Simulation summary

Compound; Functional; Remark; Result
amorphous Ge8Se61S31; r²SCAN+rVV10; a learned potential made the glass; "density 3.590 g/cm³; Young's modulus 11.9 GPa; mean coordination 2.16; mean bond length 2.282 Å; formation energy 0.0211 eV/atom"
amorphous Zn49Ga38Sn13 oxide; r²SCAN+rVV10; a learned potential made the glass; "density 5.602 g/cm³; Young's modulus 100 GPa; mean coordination of the cations 4.54; mean bond length 1.960 Å; formation energy -1.77 eV/atom"
amorphous Si95Ti5 oxide; a learned potential; -; "density 2.198 g/cm³; number density 65.00 atoms/nm³; mean coordination of the cations 4.007"
amorphous Hf₂₀Al₈.₁Zr₄.₆La₂.₅O₆₄.₉; r²SCAN+rVV10; a learned potential made the glass; "density 7.530 g/cm³; Young's modulus 138 GPa; mean coordination of the cations 6.04; mean bond length 2.091 Å; formation energy -3.62 eV/atom"
amorphous Sn₁₅Zn₁₂.₂In₇.₇Mg₅.₇O₅₉.₄; r²SCAN+rVV10; a learned potential made the glass; "density 6.127 g/cm³; Young's modulus 123 GPa; mean coordination of the cations 5.32; mean bond length 2.072 Å; formation energy -1.86 eV/atom"
amorphous Zr₂₁.₅La₇.₆Ti₅.₅O₆₅.₄; r²SCAN+rVV10; a learned potential made the glass; "density 5.495 g/cm³; Young's modulus 125 GPa; mean coordination of the cations 6.52; mean bond length 2.207 Å; formation energy -3.66 eV/atom"
amorphous Ti₁₇.₄La₉.₁Si₈.₄O₆₅.₂; r²SCAN+rVV10; a learned potential made the glass; "density 4.299 g/cm³; Young's modulus 96.3 GPa; mean coordination of the cations 5.66; mean bond length 2.093 Å; formation energy -3.37 eV/atom"
amorphous Sn₁₈.₆Ga₁₀.₂Zr₆.₃O₆₅; r²SCAN+rVV10; a learned potential made the glass; "density 6.102 g/cm³; Young's modulus 133 GPa; mean coordination of the cations 5.70; mean bond length 2.044 Å; formation energy -2.16 eV/atom"
amorphous Si₂₇.₃Sr₁₁.₇O₅₀N₁₁; r²SCAN+rVV10; a learned potential made the glass; "density 3.245 g/cm³; Young's modulus 83.2 GPa; mean coordination of the cations 4.84; mean bond length 2.059 Å; formation energy -2.75 eV/atom"
amorphous As37Ag5S58; r²SCAN+rVV10; a learned potential made the glass; "density 3.431 g/cm³; Young's modulus 19.3 GPa; mean coordination 2.58; mean bond length 2.329 Å; formation energy -0.0498 eV/atom"
amorphous Hf₂₈.₅Al₈.₅O₄₉.₈N₁₃.₂; r²SCAN+rVV10; a learned potential made the glass; "density 8.667 g/cm³; Young's modulus 165 GPa; mean coordination of the cations 5.85; mean bond length 2.070 Å; formation energy -3.17 eV/atom"
amorphous Si₂₁.₉Mg₁₁Y₄.₉O₆₂.₂; r²SCAN+rVV10; a learned potential made the glass; "density 3.043 g/cm³; Young's modulus 87.9 GPa; mean coordination of the cations 4.58; mean bond length 1.879 Å; formation energy -3.10 eV/atom"
amorphous In₁₄.₁Si₉.₄Sn₉.₄Al₃.₃O₆₃.₈; r²SCAN+rVV10; a learned potential made the glass; "density 5.360 g/cm³; Young's modulus 109 GPa; mean coordination of the cations 5.22; mean bond length 1.996 Å; formation energy -2.21 eV/atom"
amorphous Al75Nb15Hf10 oxide; r²SCAN+rVV10; a learned potential made the glass; "density 4.275 g/cm³; Young's modulus 147 GPa; mean coordination of the cations 4.98; mean bond length 1.880 Å; formation energy -3.21 eV/atom"
amorphous gallium-germanium-tellurium-selenium (14 at.% Ga, 29 at.% Ge, 17 at.% Te and 40 at.% Se); r²SCAN+rVV10; a learned potential made the glass; "density 4.892 g/cm³; Young's modulus 27.2 GPa; mean coordination 2.95; mean bond length 2.538 Å; formation energy -0.243 eV/atom"
amorphous germanium-antimony-selenium (27 at.% Ge, 24 at.% Sb and 49 at.% Se); r²SCAN+rVV10; a learned potential made the glass; "density 5.016 g/cm³; Young's modulus 26.0 GPa; mean coordination 2.85; mean bond length 2.558 Å; formation energy -0.115 eV/atom"
amorphous Ta₂₁.₇Ti₅.₁Si₃O₇₀.₃; r²SCAN+rVV10; a learned potential made the glass; "density 6.644 g/cm³; Young's modulus 99.8 GPa; mean coordination of the cations 5.49; mean bond length 1.928 Å; formation energy -3.06 eV/atom"
amorphous antimony-tellurium-selenium (46 at.% Sb, 21 at.% Te and 33 at.% Se); r²SCAN+rVV10; a learned potential made the glass; "density 5.579 g/cm³; Young's modulus 20.9 GPa; mean coordination 2.61; mean bond length 2.765 Å; formation energy -0.0881 eV/atom"
amorphous Al₂₃.₉Zr₁₃.₄O₆₂.₇; r²SCAN+rVV10; a learned potential made the glass; "density 4.186 g/cm³; Young's modulus 156 GPa; mean coordination of the cations 5.32; mean bond length 1.952 Å; formation energy -3.39 eV/atom"
amorphous gallium-germanium-selenium (28 at.% Ga, 28 at.% Ge and 44 at.% Se); r²SCAN+rVV10; a learned potential made the glass; "density 4.859 g/cm³; Young's modulus 45.4 GPa; mean coordination 3.39; mean bond length 2.474 Å; formation energy -0.313 eV/atom"
amorphous iron-zirconium-phosphorus (68 at.% Fe, 15 at.% Zr and 17 at.% P); r2SCAN; a learned potential made the glass; "density 7.014 g/cm³; mean coordination 12.1; mean bond length 2.669 Å; formation energy -0.240 eV/atom"
amorphous Fe54Co28Sc12Si6; r2SCAN; a learned potential made the glass; "density 6.925 g/cm³; mean coordination 12.5; mean bond length 2.633 Å; formation energy -0.0342 eV/atom"
amorphous Zr₁₅.₄Ta₈.₆Nb₆.₈O₆₉.₂; r²SCAN+rVV10; a learned potential made the glass; "density 5.976 g/cm³; Young's modulus 98.0 GPa; mean coordination of the cations 6.13; mean bond length 2.061 Å; formation energy -3.27 eV/atom"
amorphous Ni62P21Si17; r2SCAN; a learned potential made the glass; "density 6.863 g/cm³; mean coordination 10.5; mean bond length 2.449 Å; formation energy -0.399 eV/atom"
amorphous iron-cobalt-hafnium (55 at.% Fe, 25 at.% Co and 20 at.% Hf); r2SCAN; a learned potential made the glass; "density 9.997 g/cm³; mean coordination 12.5; mean bond length 2.681 Å; formation energy -0.0136 eV/atom"
amorphous Pb₁₉Nb₁₀.₂Hf₈.₇O₆₂; r²SCAN+rVV10; a learned potential made the glass; "density 7.546 g/cm³; Young's modulus 50.3 GPa; mean coordination of the cations 5.46; mean bond length 2.235 Å; formation energy -2.49 eV/atom"
amorphous Ge18Ga13Se52.4Te16.6; a learned potential; -; "density 4.553 g/cm³; number density 32.38 atoms/nm³; mean coordination 2.735"
amorphous Si66Mg19Al15 oxide; r²SCAN+rVV10; a learned potential made the glass; "density 2.473 g/cm³; Young's modulus 81.8 GPa; mean coordination of the cations 4.15; mean bond length 1.735 Å; formation energy -3.00 eV/atom"
amorphous Ta72Hf14Zr14 oxide; r²SCAN+rVV10; a learned potential made the glass; "density 7.710 g/cm³; Young's modulus 117 GPa; mean coordination of the cations 5.99; mean bond length 2.018 Å; formation energy -3.19 eV/atom"
amorphous silicon-tellurium-sulfur (30 at.% Si, 34 at.% Te and 36 at.% S); r²SCAN+rVV10; a learned potential made the glass; "density 3.161 g/cm³; Young's modulus 11.1 GPa; mean coordination 2.61; mean bond length 2.336 Å; formation energy -0.319 eV/atom"
amorphous Hf₂₀.₅Ba₁₃.₅Al₄.₆O₆₁.₄; r²SCAN+rVV10; a learned potential made the glass; "density 6.940 g/cm³; Young's modulus 79.1 GPa; mean coordination of the cations 6.12; mean bond length 2.342 Å; formation energy -3.51 eV/atom"
amorphous Al₁₆.₁La₁₄.₂Si₈.₁O₆₁.₆; a learned potential; -; "density 4.241 g/cm³; number density 70.56 atoms/nm³; mean coordination of the cations 5.249"